Computed values

When the Mg_Zn–V_Zn complex in ZnO (charge +1, spin 3/2, about Cs symmetry, nucleus: Zn with 4 O at 1.94 to 2.00 Å, 2.0 Å from the atom with the most spin, mean of 2 alike, the higher in isotropic coupling's size of 2 such) is calculated with HSE06 (remark: the isotropic part lacks core polarization), the smallest-magnitude principal value of the ⁶⁷Zn hyperfine tensor is -5.51 MHz, the ⁶⁷Zn HFC tensor eigenvalue of intermediate magnitude is -5.98 MHz and the largest-magnitude principal value of the ⁶⁷Zn hyperfine tensor is -7.59 MHz.

We ran HSE06 on the Li_Zn–V_O complex in ZnGaInO4 (P2/m, #10) (Ga and Zn ordered in rows, charge 0, spin 1/2, on the O site with 3 In and 1 Zn at a mean 2.12 Å, about Cs symmetry, nucleus: Zn with 4 O at 1.97 to 2.03 Å, 4.85 Å from the atom with the most spin) (remark: this charge is never the stable one; the isotropic part lacks core polarization) and found that its smallest-magnitude principal value of the ⁶⁷Zn hyperfine tensor is 9.20 MHz, its ⁶⁷Zn HFC tensor eigenvalue of intermediate magnitude is 9.54 MHz and its largest-magnitude principal value of the ⁶⁷Zn hyperfine tensor is 10.5 MHz.